First-principles data

| compound | symmetry | case | theory | remark | total energy minus that of the P3m1 configuration in which 40% of pairs are unlike [meV atom⁻¹] |
|---|---|---|---|---|---|
| Mg₂CdZnO₄ | P3m1, trigonal | P3m1 ordered phase, 10% dissimilar pairs | DFT (PBEsol) | - | 5.828 |
| Cd₄SSe₂Te | P3m1, trigonal | P3m1 ordered phase, 10% dissimilar pairs | PET-MAD-S 1.6 (machine-learned potential) | - | -1.114 |
| Hg₂MgZnS₄ | P3m1, trigonal | P3m1 ordered phase, 10% dissimilar pairs | DFT (PBEsol) | - | -1.249 |
| In2GaAlN4 | P3m1 | P3m1 order with 10% unlike pairs | DFT (PBEsol) | - | 2.220 |
| InY₂AlN₄ | P3m1, trigonal | P3m1 ordered phase, 30% dissimilar pairs | DFT (PBEsol) | - | 3.915 |
| Cd2HgZnS4 | P3m1 | P3m1 order with 20% unlike pairs | DFT (PBEsol) | - | -1.821 |
| TaNbMo₂C₂ | P3m1, trigonal | P3m1 ordered phase, 30% dissimilar pairs | DFT (PBEsol) | doubtful: it includes the strain energy of another functional's geometry | 4.161 |
| Cd₄S₂SeTe | P3m1, trigonal | P3m1 ordered phase, 30% dissimilar pairs | PBE+D3(BJ) | doubtful: it includes the strain energy of another functional's geometry | -1.117 |
| Ga₂TeSe | P6̄m2, hexagonal | P6̄m2 ordered phase, 30% dissimilar pairs | PET-OMAD-S+D3(BJ) (machine-learned potential) | - | -1.854 |
| Ga₂InAlP₄ | P3m1, trigonal | P3m1 ordered phase, 10% dissimilar pairs | PET-OMat-S (machine-learned potential) | - | -1.118 |
| TaNbC | P3m1, trigonal | P3m1 ordered phase, 10% dissimilar pairs | DFT (PBEsol) | doubtful: it includes the strain energy of another functional's geometry | 1.942 |
| MgCd2ZnS4 | P3m1 | P3m1 order with 30% unlike pairs | WC | doubtful: it includes the strain energy of another functional's geometry | 0.266 |
| TaNbSi₂C₄ | P3m1, trigonal | P3m1 ordered phase, 30% dissimilar pairs | DFT (r2SCAN) | doubtful: it includes the strain energy of another functional's geometry | -47.91 |